First-principles data

2H-WSe2, ε_biax = +2.4% in the (0001) plane, all other strains zero by r2SCAN+rVV10 => E_strained − E_unstrained 17.28 meV/atom, mean biaxial stress (tension positive) 5.367 GPa
orthorhombic HfZrNb2N4 (Pmm2), (001) plane strained biaxially by +2% by PET-OMat-S (machine-learned potential) => E_strained − E_unstrained 14.92 meV/atom, mean biaxial stress (tension positive) 10.08 GPa
rhombohedral Cd2SeTe (R3m), (0001) plane strained biaxially by +1% by PET-MAD-S 1.6+D3(BJ) (machine-learned potential) => E_strained − E_unstrained 1.253 meV/atom, mean biaxial stress (tension positive) 0.653 GPa
hexagonal ScFe6Ge6 (P6/mmm), sheared by +1.5% between the [1-100] and [11-20] axes by PET-OMat-S (machine-learned potential) => E_strained − E_unstrained 0.646 meV/atom, τ 1.026 GPa
CdHgTe2 (R3m), +4.5% uniaxial strain along [0001], other dimensions held by PET-OMat-S (machine-learned potential) => E_strained − E_unstrained 13.12 meV/atom, axial stress under uniaxial loading (tensile positive) 2.470 GPa
CsCl-type RuAl, (001) plane strained biaxially by -2.4% by MACE-MPA-0 (machine-learned potential) => E_strained − E_unstrained 20.14 meV/atom, mean biaxial stress (tension positive) -9.898 GPa
rhombohedral ScInGa2O6 (R3), -2% [1-100] uniaxial strain by SevenNet-0 (machine-learned potential) => E_strained − E_unstrained 2.747 meV/atom, axial stress under uniaxial loading (tensile positive) -3.903 GPa
monoclinic CdSnO3 (C2/m), +2.4% [010] uniaxial strain by r2SCAN meta-GGA => E_strained − E_unstrained 4.384 meV/atom, axial stress under uniaxial loading (tensile positive) 4.346 GPa
rhombohedral Al2PAs (R3m), ε_biax = +2.25% in the (11-20) plane, all other strains zero by DFT (PBEsol) => E_strained − E_unstrained 12.29 meV/atom, mean biaxial stress (tension positive) 3.924 GPa
hexagonal diamond Si (P63/mmc), ε_biax = +3.6% in the (0001) plane, all other strains zero by SCC-DFTB (tight binding) => E_strained − E_unstrained 37.78 meV/atom, mean biaxial stress (tension positive) 7.693 GPa
rhombohedral Mg2SnGeO6 (R3), (11-20) plane strained biaxially by -2% by rigid-ion Morse (force field) => E_strained − E_unstrained 10.14 meV/atom, mean biaxial stress (tension positive) -8.046 GPa
alpha-As, [1-100] axis strained by +2.4%, remaining dimensions unchanged by PBE+D3(BJ) => E_strained − E_unstrained 5.841 meV/atom, axial stress under uniaxial loading (tensile positive) 3.656 GPa
Ti4C3N (R-3m), +2.4% biaxial strain in the (0001) plane by GFN1-xTB (tight binding) => E_strained − E_unstrained 16.10 meV/atom, mean biaxial stress (tension positive) 10.44 GPa
tetragonal Ba2TiSnO6 (P4/mmm), (110) plane strained biaxially by +1% by MACE-MPA-0 (machine-learned potential) => E_strained − E_unstrained 2.309 meV/atom, mean biaxial stress (tension positive) 2.623 GPa
hexagonal MoSn2 (P6222), (0001) plane strained biaxially by -1.6% by DFT (PBE) => E_strained − E_unstrained 7.703 meV/atom, mean biaxial stress (tension positive) -4.018 GPa
tetragonal Cu2ZnO4 (I41/a), ε_biax = +1% in the (110) plane, all other strains zero by DFT (PBEsol) => E_strained − E_unstrained 2.384 meV/atom, mean biaxial stress (tension positive) 3.625 GPa